DFT results

r2SCAN predicts that MgPt3O6(0 2 1) in Cmmm has a surface energy per unit area of 1.4 J/m2.

r2SCAN gives zirconium(IV) nitride(1 1 0) in Cmmm (remark: perhaps lowered by a distortion) a surface energy per unit area of 0.8 J/m2.

r2SCAN gives mercurous tungstate(1 0 1) in P2_1/c a surface energy per unit area of 0.3 J/m2.

r2SCAN predicts that MgSi8C8(0001) in R-3m has a surface energy per unit area of 2.0 J/m2.

r²SCAN+rVV10 predicts that C49 titanium disilicide(1 0 1) in Cmcm has a surface energy per unit area of 1.9 J/m2.

r²SCAN+rVV10 predicts that BaSrAuP(1 1 0) in F-43m has a surface energy per unit area of 0.7 J/m2.

r²SCAN+rVV10 predicts that yttrium tritelluride(0 0 1) in P2_1/m has a surface energy per unit area of 0.2 J/m2.

PBEsol gives Zr4Au2B(1 1 1) in Fd-3m a surface energy per unit area of 1.7 J/m2.

r²SCAN+rVV10 gives the (211) surface of HfF3 in Pm-3m a surface energy per unit area of 0.5 J/m2.

r2SCAN predicts that Ca3Mg5Zn10(1 1 -1) in Cc has a surface energy per unit area of 0.9 J/m2.

r2SCAN predicts that Na2AlNbO5(1 0 1) in Ima2 has a surface energy per unit area of 1.2 J/m2.

r2SCAN predicts that full-Heusler Co2MnSn(1 1 0) has a surface energy per unit area of 1.8 J/m2.

r2SCAN predicts that ScZrN2(1 1 1) in P4/mmm has a surface energy per unit area of 1.8 J/m2.

r2SCAN gives CsFeAl2F9(0 1 0) in C2/c a surface energy per unit area of 0.5 J/m2.

r2SCAN gives Fe5CoB2(0 0 1) in Amm2 a surface energy per unit area of 2.6 J/m2.

r²SCAN+rVV10 predicts that Ta2Fe2SnTe(1 1 2) in P-4m2 (spin-unpolarized) has a surface energy per unit area of 2.5 J/m2.

r2SCAN gives the (01-14) surface of Hf3C2N in P-3m1 a surface energy per unit area of 1.8 J/m2.

r²SCAN+rVV10 predicts that the (010) surface of Ga3OCl5 in P-1 has a surface energy per unit area of 0.1 J/m2.

r²SCAN+rVV10 gives Cs2CdSnTe4(1 1 -1) in C2/c (remark: perhaps lowered by a distortion) a surface energy per unit area of 0.2 J/m2.

r2SCAN gives ordered Ta2.5Nb0.5Re2(0 0 1) in P4/mmm a surface energy per unit area of 3.6 J/m2.

r2SCAN predicts that Na12Sr2Ca(CN2)9(10-12) in P-3m1 has a surface energy per unit area of 1.1 J/m2.

r2SCAN predicts that Cs5SiBiAs2(0 0 1) in P2_1/m (remark: perhaps lowered by a distortion) has a surface energy per unit area of 0.1 J/m2.

r2SCAN gives barium orthogermanate(1 0 0) in P2_1/c a surface energy per unit area of 0.7 J/m2.

r2SCAN predicts that LiCd3(1 1 1) in Pm-3m has a surface energy per unit area of 0.5 J/m2.

r2SCAN gives ordered Cs2Ga0.5Al0.5Bi2(0 1 1) in Pnma a surface energy per unit area of 0.2 J/m2.

r²SCAN+rVV10 predicts that the (102) surface of α-LaS2 in P21/c has a surface energy per unit area of 0.8 J/m2.

r2SCAN predicts that Ta2MoO6(1 1 0) in P4_2/mnm has a surface energy per unit area of 1.4 J/m2.

r2SCAN predicts that scandium zirconate(2 0 -1) in P-1 has a surface energy per unit area of 1.2 J/m2.

r2SCAN gives NaCu3O2(0 1 0) in Ibam a surface energy per unit area of 0.4 J/m2.

PBEsol predicts that TiVTc4(2 1 3) in P4/mmm has a surface energy per unit area of 3.2 J/m2.

r2SCAN gives monoclinic aluminum niobate(0 0 1) a surface energy per unit area of 0.9 J/m2.

r2SCAN gives Ca2ReC2(0 1 0) in Pnma a surface energy per unit area of 1.1 J/m2.